{"compound": "thermally activated (plasma-free) ALD of HfN on HfN(100) exposing both Hf and N, exposures in the order HfF4, NH3, H2", "system": "doses: 10 Pa for 2 s then 100 Pa for 10 s then 100 Pa for 10 s, with 5 s purges", "method": "a mean-field microkinetic model on rev-vdW-DF2 (worse than guessing on published processes)", "remark": "this model missed its lab check; the model lacks some of a nitride's states, so a lack of growth may be false; no growth of HfN; that may be false, as this functional puts deposition too far uphill; growth may be false, as a reactant would probably just condense", "net areal density of Hf atoms added per cycle at 100 °C [atoms/nm²]": 0.00, "net areal density of N atoms added per cycle at 100 °C [atoms/nm²]": 0.012, "net areal density of Hf atoms added per cycle at 200 °C [atoms/nm²]": 0.00, "net areal density of N atoms added per cycle at 200 °C [atoms/nm²]": 0.00}
{"compound": "plasma-free ALD of HfSi on the Si-terminated (210) face of HfSi (axes ordered b < c < a) with sequential HfI4, SiH4 and H2 pulses", "system": "doses: 10 Pa for 2 s then 100 Pa for 10 s then 100 Pa for 10 s, with 5 s purges", "method": "a mean-field microkinetic model on rev-vdW-DF2 (worse than guessing on published processes)", "remark": "this model missed its lab check; no growth of HfSi; that may be false, as this functional puts deposition too far uphill", "net areal density of Hf atoms added per cycle at 100 °C [atoms/nm²]": 0.00, "net areal density of Si atoms added per cycle at 100 °C [atoms/nm²]": 0.00, "net areal density of Hf atoms added per cycle at 200 °C [atoms/nm²]": 0.00, "net areal density of Si atoms added per cycle at 200 °C [atoms/nm²]": 0.00, "net areal density of Hf atoms added per cycle at 300 °C [atoms/nm²]": 0.00, "net areal density of Si atoms added per cycle at 300 °C [atoms/nm²]": 0.00}